## bare (100) face of TiN, reaction Ru(tmm)(CO)3 → Ru(tmm)(CO)2* + CO* (Ru(tmm)(CO)3 = tricarbonyl(trimethylenemethane)ruthenium) at a full inhibitor layer of butanoic acid (bound by nPrCOOH → C4H7O2* + ½ H2; 5.6 per nm²), less one molecule per cell,, A = 1.78 nm² per cell
rev-vdW-DF2//r2SCAN+rVV10 results
remark: not checked against measurements; its electronic state is in doubt
reaction energy (from the separated reactants to the adsorbed products): 0.72 eV

## monoclinic HfO2(001) after amination to coverages of 3.8 nm⁻² bridging NH2 and 3.8 nm⁻² bridging OH, reaction [C6H6N]* + HfCl4 → Cl* + [C6H6N]HfCl3 at a full inhibitor layer of aniline (bound by aniline + NH2* → C6H6N* + NH3; 3.8 per nm²), A = 1.06 nm² per cell
rev-vdW-DF2//r2SCAN+rVV10 results
remark: not checked against measurements; the slab has a lower form
reaction energy (from the separated reactants to the separated products): 1.05 eV

## Mo(110), with half a layer of O in threefold hollows (2×1), reaction MoO2Cl2 → MoOCl2* + O*, 1.12 nm² cell
RPBE//r2SCAN+rVV10 results
remark: not checked against measurements
reaction energy (from the separated reactants to the adsorbed products): -0.44 eV

## clean (111) surface of copper, reaction HfCp(OMe)3 → Hf(C5H5)(OMe)2* + OMe* (HfCp(OMe)3 = (cyclopentadienyl)trimethoxohafnium) at a full inhibitor layer of acetylacetone (enol) (bound by Hacac → C5H7O2* + ½ H2; 2.7 per nm²), A = 1.48 nm² per cell
optB88-vdW//r2SCAN+rVV10 results
remark: not checked against measurements; a product has no bond to the surface, and might desorb; the inhibitors move aside, over an unknown barrier
reaction energy (from the separated reactants to the adsorbed products): -0.99 eV

## amorphous SiO2 with 4.1 OH per nm², reaction RuCpEt(CO)2 → Ru(C5H5)Et(CO)* + CO (RuCpEt(CO)2 = dicarbonyl(cyclopentadienyl)(ethyl)ruthenium) at a full inhibitor layer of acetic acid (bound by AcOH + OH* → C2H3O2* + H2O; 3.4 per nm²), 1.45 nm² cell
r2SCAN+rVV10 results
remark: not checked against measurements; one patch of a glass that a learned potential made; the slab has a lower form
reaction energy (from the separated reactants to the adsorbed products): 1.50 eV

## OH-terminated hexagonal La2O3(0001) at a coverage of 10.0 OH nm⁻², reaction HfCl4 → HfCl3* + Cl* at a full inhibitor layer of aniline (bound by aniline + OH* → C6H6N* + H2O; 3.3 per nm²), less one molecule per cell,, A = 1.20 nm² per cell
optB88-vdW//r2SCAN+rVV10 results
remark: not checked against measurements; other bonds change too; the inhibitors move aside, over an unknown barrier; the slab has a lower form; the surface has many forms, and lower ones may exist
reaction energy (from the separated reactants to the adsorbed products): -2.18 eV

## Si(100)-(2×1), with one H on each dimer atom, carrying the product of Mo(MeCp)(CO)2(NO) → Mo(MeCp)(CO)(NO)* + CO, reaction MoH(MeCp)(CO)(NO)* + H2 → MoH2(CO)(NO)* + MeCpH, 1.18 nm² cell
HSE06-D3(BJ)//r2SCAN+rVV10 results
remark: not checked against measurements
reaction energy (from the separated reactants to the separated products): 3.04 eV
reaction energy (from the separated reactants to the separated products, with the surface annealed): 2.23 eV

## w-CoO(0001) with a bridging OH density of 5.7 × 10¹⁴ cm⁻² (Co native oxide model), reaction C2H5O* → C2H4O + H* at a full inhibitor layer of ethanol (bound by EtOH + OH* → C2H5O* + H2O; 5.7 per nm²), A = 1.40 nm² per cell
r2SCAN+rVV10 results
remark: this method missed its lab check on layers' densities and losses
reaction energy (to the adsorbed products): 1.30 eV
reaction energy (to the separated products): 2.27 eV
desorption energy of the gaseous product: 0.97 eV

## Ge(100)-2×1:H, with a single H on every dimer atom, reaction MoO2Cl2 → MoO2Cl2* (in which the surface's Ge-Ge bond parts), A = 1.28 nm² per cell
rev-vdW-DF2//r2SCAN+rVV10 results
remark: not checked against measurements
reaction energy (from the separated reactants to the adsorbed products, with the surface annealed): -0.38 eV

## bare Ru(0001), reaction [C6H5S]* + Ru(tmm)(CO)3 → [C6H5S]Ru(tmm)(CO)2* + CO (Ru(tmm)(CO)3 = tricarbonyl(trimethylenemethane)ruthenium) at a full inhibitor layer of benzenethiol (bound by PhSH → C6H5S* + ½ H2; 1.9 per nm²), 1.57 nm² cell
optB88-vdW//r2SCAN+rVV10 results
remark: not checked against measurements
reaction energy (from the separated reactants to the adsorbed products): -1.30 eV
reaction energy (from the separated reactants to the separated products): 0.29 eV

## amorphous MoO3 with 4.1 OH per nm² (a model of molybdenum's native oxide), reaction C4H10O3P* + H2O → BuPO3H2 + OH* at a full inhibitor layer of butylphosphonic acid (bound by BuPO3H2 + OH* → PC4H10O3* + H2O; 3.4 per nm²), 1.46 nm² cell
r2SCAN+rVV10 results
remark: this method missed its lab check on layers' densities and losses; one patch of a glass that a learned potential made
reaction energy (from the separated reactants to the separated products): 1.08 eV

## clean (110) surface of tungsten, reaction [C4H7O]* + Mo(cht)(CO)3 → [C4H7O]Mo(cht)(CO)2* + CO (Mo(cht)(CO)3 = tricarbonyl(cycloheptatriene)molybdenum) at a full inhibitor layer of butanal (bound by butanal → C4H7O* + ½ H2; 4.0 per nm²), less one molecule per cell,, A = 1.48 nm² per cell
rev-vdW-DF2//r2SCAN+rVV10 results
remark: not checked against measurements; a spectator ligand has slipped on or left its metal
reaction energy (from the separated reactants to the adsorbed products): -0.97 eV

## bare cubic TaN(100), distorted, reaction HfCp2Cl2 → C10H9Cl2Hf* + H* (by C-H scission, with the H going to the surface's N; HfCp2Cl2 = dichlorobis(cyclopentadienyl)hafnium), 1.54 nm² cell
optB88-vdW//r2SCAN+rVV10 results
remark: not checked against measurements; a structure isn't fully relaxed; its electronic state is in doubt; the ideal slab's distortion is peculiar to this cell
reaction energy (from the separated reactants to the adsorbed products, with the surface annealed): -2.11 eV

## a-Al2O3 with an OH site density of 7.2 sites/nm², reaction O-[C5H10F3Si]* + MoCl5 → O-MoCl4* + [C5H10F3Si]Cl at a full inhibitor layer of (dimethylamino)dimethyl(3,3,3-trifluoropropyl)silane (bound by SiMe2(C2H4CF3)(NMe2) + H* → SiC5H10F3* + C2H7N; 1.8 per nm²), A = 1.11 nm² per cell
r2SCAN+rVV10 results
remark: not checked against measurements; one patch of a glass that a learned potential made; other bonds change too; the slab has a lower form
reaction energy (from the separated reactants to the adsorbed products): -1.05 eV
reaction energy (from the separated reactants to the separated products): -1.05 eV

## amorphous WO3 with 4.1 OH per nm² (a model of tungsten's native oxide), carrying the product of O-H* + Ru(C6H6)(chd) → O-Ru(C6H6)(chd·H)*, reaction Ru(C6H6)(chd·H)* + H2 → RuH(C6H6)* + chd·H2, 1.46 nm² cell
ωB97M-V//r2SCAN+rVV10 results
remark: not checked against measurements; one patch of a glass that a learned potential made; other bonds change too; the gaseous product is hardly bound there
reaction energy (from the separated reactants to the adsorbed products): 0.14 eV

## bare C54-TiSi2(001), reaction MoO2Cl2 → MoO2Cl* + Cl* at a full inhibitor layer of bis(dimethylamino)dimethylsilane (bound by SiMe2(NMe2)2 → SiC4H12N* + C2H6N*; 1.3 per nm²), 1.57 nm² cell
optB88-vdW//r2SCAN+rVV10 results
remark: not checked against measurements; the slab has a lower form
reaction energy (from the separated reactants to the adsorbed products): -5.38 eV